DFT results

- Ru$_5$Mo$_3$ (11$\bar{2}$0) [P$\bar{6}$m2, hexagonal], 5.5 Å film: PBEsol surface energy per unit area 3.20 J/m^2
- GaCsH$_4$ (100) [Pnma, orthorhombic], 4.9 Å film: HSE06 (remark: doubtful: the cells may differ in a second way, such as a distortion that only some of them made, so their differences needn't come from the stated change) surface energy per unit area 0.09 J/m^2